Simulation summary

Q: What does LDA give for Sr2PdH4 (I4/mmm) (remark: doubtful: it includes the strain energy of another functional's geometry)?
A: The ΔE_f is -0.6 eV atom⁻¹.

Q: What does HSE06+D3(BJ) give for Nb2SSeTe2 (No. 156) (P3m1 configuration, 27% heteroatomic pairs)?
A: The calculated bandgap energy is 0.0 eV.

In the lab, unstrained SiC (6H, P63mc) shows a hole mass of 1 m_e (single overall value).
Task: estimate the PBEsol result for 15R-SiC (No. 160) (uniaxial [1-100] strain of +1.6%, laterally clamped).
Answer: directional harmonic mean hole mass ⟨1/m_h*⟩⁻¹ 0.581 m_0, E_strain 3.970 meV atom⁻¹ and stress along the uniaxial loading direction (positive for tension) 7.684 GPa

Task: estimate the r2SCAN result for Ga2Se2Te (No. 109) ((100)-plane biaxial strain: +1%, cell clamped out of plane).
Answer: directional harmonic mean hole mass ⟨1/m_h*⟩⁻¹ 0.519 m_0, E_strain 0.932 meV atom⁻¹ and average in-plane normal stress (+ tensile, − compressive) 0.620 GPa

Task: estimate the PBEsol result for UCoSb (F-43m) (remark: doubtful).
Answer: D_calc 11.49 g cm⁻³

Task: estimate the r2SCAN result for the Sc-Cu compound Sc3Cu (No. 221).
Answer: ΔE_f 0.1 eV atom⁻¹

Task: estimate the SevenNet-0 (machine-learned potential) result for the Mo-Rh-Sn compound MoRh6Sn (No. 123) (ε_biax = +1% in the (001) plane).
Answer: volume per atom 15 Å³ per atom

Task: estimate the r2SCAN result for the calcium chromium oxide Ca2CrO4 (No. 139).
Answer: volume per atom 12 Å³ per atom

Task: estimate the PBEsol result for the Mg-Y-Rh-Sn compound MgYRh2Sn2 (No. 164) (lattice parameters set to MgYRh2Ge2 values).
Answer: bulk modulus B 175 GPa

Q: What does r2SCAN give for In2CoSn (P63/mmc) (remark: doubtful)?
A: The ΔE_f is 0.2 eV atom⁻¹.

Q: What does HSE06+BSE give for the zinc indium tin oxide ZnIn2SnO6 (No. 146)?
A: The R at 589 nm is 13.92 % and the index of refraction n for 589 nm light is 2.190.

Q: What does HSE06 give for the radium tin fluoride RaSnF6 (No. 148)?
A: The ΔE_f is -3.2 eV atom⁻¹.

Q: What does r2SCAN give for monoclinic Cu2GeS3 ((100)-plane biaxial strain: -3%, cell clamped out of plane)?
A: The directional harmonic mean hole mass ⟨1/m_h*⟩⁻¹ is 0.366 m_0 and the average in-plane normal stress (+ tensile, − compressive) is -6.806 GPa.

Task: estimate the PBEsol+DMFT result for the niobium ruthenium iridium oxide Nb2RuIrO8 (No. 44) (ε_biax = +1.5% in the (001) plane).
Answer: calculated bandgap energy 0.3 eV

Task: estimate the HSE06 result for the aluminum gallium nitride AlGaN2 (No. 156) (+2.4% axial strain in the [11-20] direction).
Answer: calculated E_g^dir 3.635 eV and directional harmonic mean hole mass ⟨1/m_h*⟩⁻¹ 0.645 m_0

Q: What does BLYP give for the Hf-W compound Hf2W7 (No. 164)?
A: The electronic density of states near the Fermi level (within about 0.2 eV) is 0.639 states/eV per atom.

Q: What does PBEsol give for Mg2Zn3Se4Te (Imm2) (remark: doubtful)?
A: The directional harmonic mean hole mass ⟨1/m_h*⟩⁻¹ is 0.634 m_0.

Task: estimate the MEAM (force field) result for the Mn-Co-Fe compound MnCo4Fe4 (No. 139).
Answer: C44 93.14 GPa, VRH Poisson's ratio 0.360, polycrystalline longitudinal elastic wave velocity v_l 5.615 km s⁻¹, polycrystalline shear wave velocity 2.627 km s⁻¹ and Debye temperature from elastic wave velocities 389.6 K

Task: estimate the LDA result for the titanium tin platinum sulfide Ti2SnPtS8 (No. 156) (remark: doubtful: it includes the strain energy of another functional's geometry).
Answer: ΔE_f -1.0 eV atom⁻¹

Task: estimate the rVV10 result for the iron niobium sulfide FeNb2S6 (No. 8) (+1.6% axial strain in the [010] direction).
Answer: E_strain 1.916 meV atom⁻¹ and stress along the uniaxial loading direction (positive for tension) 2.024 GPa

Q: What does PET-OMat-S (machine-learned potential) give for FeTi2Si2 (P4/mbm)?
A: The lowest optical phonon frequency at Γ (imaginary shown as negative) is 105.5 cm-1.

Q: What does PBEsol give for the palladium telluride Pd3Te2 (No. 63)?
A: The volume per atom is 19 Å³ per atom.

Task: estimate the MACE-MPA-0 (machine-learned potential) result for Si3C2Sn (No. 156).
Answer: lowest optical phonon frequency at Γ (imaginary shown as negative) 51.88 cm-1

Task: estimate the PET-OMat-S (machine-learned potential) result for the Fe-Al-Ga compound Fe2Al3Ga (No. 5).
Answer: volume per atom 13 Å³ per atom